Calculated properties

Compound; System; Theory; Remark; Result
slab of Si(111) whose top-layer atoms are each capped with one H; etch step (*Si)Ge(OH)3 + HF(g) → *SiH + GeF(OH)3(g) (HF breaking the last Ge-Si back bond), supercell cross-section 1.15 nm²; r²SCAN+rVV10; this method missed its lab check on barriers; "E_a (from the adsorbed state) 1.96 eV; transition state energy E_TS referenced to the free reactants 1.34 eV; backward barrier from the surface-bound products 1.64 eV"
aqueous reaction with reactants H2O2 and SiH2(GeH3)2 and products H2O and SiH2(GeH3)(OGeH3); 1 M in pure H2O, no dissociation, no explicit solvent waters; DLPNO-CCSD(T)/CBS//B3LYP-D4 plus ωB97M-V/SMD solvation; checked against only a few measurements; Gibbs free energy change for the reaction at 25 °C -424.5 kJ/mol
gaseous GaI; name: gallium monoiodide; ωB97M-V//ωB97X-D3(BJ); -; "Ga-centred 4p character of the orbital holding the additional electron in the structurally relaxed anion 91 %; I-centred 5p character of the orbital holding the additional electron in the structurally relaxed anion 6 %; root-mean-square (RMS) radius of the orbital occupied by the extra electron in the geometry-optimized anion 2.5 Å"
bare ruthenium(0001); tricarbonyl(2,3-dimethylbutadiene)ruthenium adsorbed, simulation cell cross-section 1.01 nm²; rev-vdW-DF2//r²SCAN+rVV10; this method missed its lab check on desorption; energy change on adsorption of the intact molecule (negative if bound) -3.49 eV
gas-phase ion-pair formation e⁻ + tBuCHO → (CH3)3CCO⁺ + H⁻ + e⁻; parent molecule: 2,2-dimethylpropanal; ωB97M-V//ωB97X-D3(BJ); not checked against measurements; thermochemical threshold E_th(0 K) 9.40 eV
hydroxylated monoclinic HfO2(-111), with 2.3 terminal OH and 2.3 bridging OH per nm²; reaction O-H* + SiMe3(OMe) → O-SiMe3* + MeOH (first ligand exchange), 1.31 nm² cell; r²SCAN+rVV10; not checked against measurements; "pre-reaction adsorption energy, negative when bound -1.37 eV; E_rxn (separated products vs. separated reactants) -0.01 eV; ΔE_rxn from the separated reactants to the separated products, at the most favourable site found -0.54 eV; pre-desorption reaction energy, from separated reactants to adsorbed products -1.16 eV; energy needed to release the adsorbed product into the gas phase 1.15 eV"
SiI3OCH(CH3)2 adsorbate on a Si/Ti-terminated (131) slab of C54-type TiSi2 (bulk axes a < b < c); -; optB88-vdW//rev-vdW-DF2; "the same calculation in rev-vdW-DF2 missed its lab check on binding energies; an adsorbate has partly split; some starts fell apart, so it may be short-lived"; "harmonic Gibbs free energy of adsorption at 10 Pa and 200 °C -1.54 eV; harmonic Gibbs free energy of adsorption at 10 Pa and 300 °C -1.25 eV; harmonic Gibbs free energy of adsorption at 10 Pa and 400 °C -0.96 eV"
slab of Al0.25Ga0.75N with SiO2-covered polar faces; "O atom (bonded to 1 Si at 1.59 Å and 1 Ga at 1.78 Å with an angle of 125°; 1.0 Å into the amorphous SiO2 from the interface at the metal face (0001) of Al0.25Ga0.75N) in a stack"; HSE06; one small model of the interface; O IAO charge (ground state) -0.89 e
ligand substitution [Al(H2O)6]³⁺ + C5H7O2⁻ → [Al(C5H7O2)(H2O)4]²⁺ + 2 H2O in water; ligand, in any protonation state: acetylacetonate; LC-ωPBE-D3(BJ)/SMD//B3LYP-D4 with no outer waters; "the same calculation in ωB97M-V/SMD missed its lab check; the method's mean absolute error on like measurements is 8.8 log units"; log10 of the stability constant at 25 °C 25.1
O_Te–V_Te complex with both defects in the same Te plane of free-standing monolayer 2H-MoTe2; -; HSE06; "may be a broken-symmetry spin state; such sites, shapes and spins missed their lab check"; total magnetic moment (spin only) in charge state -1 1 μ_B
antifluorite Rh2P; -; r²SCAN + spin-orbit coupling; not checked against measurements; "spin-summed Fermi surface area 31.7 Å⁻²; average Fermi velocity 9.12 ×10⁵ m/s; Fermi-level DOS per atom 0.304 states/(eV atom)"
an O vacancy with added 2 H near the interface of amorphous HfO2 on amorphous In2O3; 1.3 Å into the amorphous In2O3 from interface 1; HSE06; "one site in one model; shallow levels aren't counted; the passivant doesn't stay bonded at the defect; a nearby site is lower; a lower state of another sort isn't counted"; stable charge state q for any E_F in the a-In2O3 gap 4 e
the gas-phase dissociative ionization e⁻ + CoCl2(tmeda) → CoCl(tmeda)⁺ + Cl + 2 e⁻; tmeda: tetramethylethylenediamine; ωB97M-V//ωB97X-D3(BJ); not checked against measurements; thermochemical threshold E_th(0 K) 9.79 eV
gas-phase EI fragmentation AsF2Cl + e⁻ → [AsF2]⁺ + Cl + 2e⁻; -; CCSD(T)//ωB97X-D3(BJ); not checked against measurements; thermochemical threshold E_th(0 K) 12.48 eV
an isolated pair of neutral B and Re atoms; lowest electronic state found, head-on collision, by centre-of-mass energy; scalar-relativistic Hartree-Fock; not checked against measurements; "minimum internuclear distance at a collision energy of 1000 eV 0.4175 Å; minimum internuclear distance at a collision energy of 3000 eV 0.2724 Å"
the reaction Rh(C2H4)(Cp)* → Rh(Cp)* + C2H4* on Rh(111); -; RPBE//rev-vdW-DF2; -; E_a from the adsorbed reactant 0.59 eV
CH3O* → HCHO* + H* on the Ni/Si-terminated NiSi(010) surface (lattice parameters b < a < c); -; optB88-vdW//rev-vdW-DF2; not checked against measurements; reaction energy relative to isolated adsorbed species, without coadsorbate interactions -0.28 eV
α-cristobalite SiO2(101) with 4.9 Q³ silanols/nm²; "F atom (in a molecule with no bond to the surface; bonded to H; accepting 2 H bonds from O, donating an H bond to O) of intact adsorbed HF, adsorbed at a surface density of 0.61 × 10¹⁴ per cm²"; r²SCAN+rVV10; -; "d(F–H) 0.97 Å; shortest H-bond length H···A (accepted from O) 1.80 Å; length of the hydrogen bond donated to oxygen, measured between H and the acceptor 1.53 Å; height relative to the topmost heavy atom of the surface before adsorption 0.9 Å"
amorphous In-Ga-Zn oxide (In:Ga:Zn = 1:3:6); Zn atom (bonded to 4 O at 1.93 to 2.01 Å), defect-free, quenched sample 2; r²SCAN with semicore states; "such values missed their lab check; a learned potential made the glass"; C_Q (e²qQ/h) of ⁶⁷Zn 29.9 MHz
single N adatom on bare Ti-terminated TiN(111); -; transition-state theory on r²SCAN+rVV10 with rev-vdW-DF2's prefactor; "this method missed its lab check on barriers; the program warned about an electronic state; the slab's magnetism may be an artefact"; "k_hop per path along the easiest direction (T = 25 °C) 0.075 s⁻¹; k_hop per path along the easiest direction (T = 100 °C) 51 s⁻¹; k_hop per path along the easiest direction (T = 250 °C) 87000 s⁻¹; k_hop per path along the easiest direction (T = 400 °C) 5.4e+06 s⁻¹"
a parallel bilayer of InSe in AbbA BccB stacking; at -1% biaxial strain, sites lettered from the bottom, anions in capitals; rev-vdW-DF2; not checked against measurements; "ΔV (top vacuum − bottom vacuum) -13.7 mV; interlayer shear frequency ω_S in the rigid-layer model 12.7 cm^-1; interlayer breathing mode frequency in the rigid-layer approximation 23.0 cm^-1; atom-averaged electrostatic potential of the upper layer minus that of the lower layer -13.5 mV"
gas-phase DEA channel La(OH)2 + e⁻ → La(OH)⁻ + OH; -; CCSD(T)//ωB97X-D3(BJ); not checked against measurements; thermochemical threshold E_th(0 K) 4.62 eV
InGaZnO4 quenched into the amorphous state at 270 K ps⁻¹; O atom (bonded to 1 In and 2 Ga at 1.87 to 2.13 Å), undefected host, quenched structure no. 3; r2SCAN; "such values missed their lab check; a learned potential made the glass"; "oxygen-17 quadrupolar coupling C_Q 3.87 MHz; quadrupole asymmetry parameter η 0.33"
clean (111) surface of copper; C atom (bonded to 3 H and C) of intact adsorbed BuNH2, adsorbed at a surface density of 1.14 × 10¹⁴ per cm²; PBEsol ΔSCF on r²SCAN+rVV10 geometries; "not checked against measurements; the hole is probably overscreened in this small cell"; core-level C 1s binding-energy shift (relative to C bonded to 3 H and C in gaseous BuNH2, after adding the adsorbate-free surface's work function) -0.82 eV